First-principles data

La2ZnO4 [Pnma] by r2SCAN -> La-projected mean phonon frequency 137 cm⁻¹, Zn-projected mean phonon frequency 182 cm⁻¹, O-projected mean phonon frequency 361 cm⁻¹
monoclinic barium disulfide [C2/c] by r²SCAN+rVV10 -> Ba-projected mean phonon frequency 88 cm⁻¹, S-projected mean phonon frequency 206 cm⁻¹
LiTmSiO4 [Pnma] by r2SCAN -> Li-projected mean phonon frequency 289 cm⁻¹, Tm-projected mean phonon frequency 140 cm⁻¹, Si-projected mean phonon frequency 590 cm⁻¹, O-projected mean phonon frequency 481 cm⁻¹
Cu2ScO4 [I41/a] by r2SCAN -> Cu-projected mean phonon frequency 257 cm⁻¹, Sc-projected mean phonon frequency 242 cm⁻¹, O-projected mean phonon frequency 455 cm⁻¹
ekanite (Ca2ThSi8O20) by r2SCAN -> Ca-projected mean phonon frequency 213 cm⁻¹, Th-projected mean phonon frequency 132 cm⁻¹, Si-projected mean phonon frequency 605 cm⁻¹, O-projected mean phonon frequency 505 cm⁻¹
orthorhombic RbP4N7 [Pnma] by r2SCAN -> Rb-projected mean phonon frequency 96 cm⁻¹, P-projected mean phonon frequency 582 cm⁻¹, N-projected mean phonon frequency 662 cm⁻¹
rhombohedral K2BiInI6 [R3] by r²SCAN+rVV10 -> K-projected mean phonon frequency 91 cm⁻¹, Bi-projected mean phonon frequency 76 cm⁻¹, In-projected mean phonon frequency 60 cm⁻¹, I-projected mean phonon frequency 57 cm⁻¹
monoclinic NbVO4 [P2_1/c] by r²SCAN+U -> Nb-projected mean phonon frequency 227 cm⁻¹, V-projected mean phonon frequency 289 cm⁻¹, O-projected mean phonon frequency 433 cm⁻¹
VAu2 [Immm] by r2SCAN -> V-projected mean phonon frequency 196 cm⁻¹, Au-projected mean phonon frequency 97 cm⁻¹
orthorhombic Sr2BiGaS5 [Cmc2_1] by r²SCAN+rVV10 -> Sr-projected mean phonon frequency 110 cm⁻¹, Bi-projected mean phonon frequency 85 cm⁻¹, Ga-projected mean phonon frequency 177 cm⁻¹, S-projected mean phonon frequency 219 cm⁻¹
hexagonal iron(III) iodate [P6_3] by r2SCAN -> Fe-projected mean phonon frequency 237 cm⁻¹, I-projected mean phonon frequency 188 cm⁻¹, O-projected mean phonon frequency 411 cm⁻¹
rhombohedral Mn2InCr3Se8 [R-3m] by r2SCAN -> Mn-projected mean phonon frequency 163 cm⁻¹, In-projected mean phonon frequency 118 cm⁻¹, Cr-projected mean phonon frequency 217 cm⁻¹, Se-projected mean phonon frequency 151 cm⁻¹
tetragonal Na2Fe2OSe2 [I4/mmm] by r2SCAN -> Na-projected mean phonon frequency 167 cm⁻¹, Fe-projected mean phonon frequency 152 cm⁻¹, O-projected mean phonon frequency 353 cm⁻¹, Se-projected mean phonon frequency 128 cm⁻¹
hexagonal Y3CuGeS7 [P6_3] by r2SCAN -> Y-projected mean phonon frequency 134 cm⁻¹, Cu-projected mean phonon frequency 146 cm⁻¹, Ge-projected mean phonon frequency 216 cm⁻¹, S-projected mean phonon frequency 251 cm⁻¹
monoclinic Ni2O(SO4) [C2/m] by r²SCAN+U -> Ni-projected mean phonon frequency 213 cm⁻¹, S-projected mean phonon frequency 684 cm⁻¹, O-projected mean phonon frequency 508 cm⁻¹
monoclinic niobium oxide dibromide [C2] by r²SCAN+rVV10 -> Nb-projected mean phonon frequency 216 cm⁻¹, O-projected mean phonon frequency 388 cm⁻¹, Br-projected mean phonon frequency 131 cm⁻¹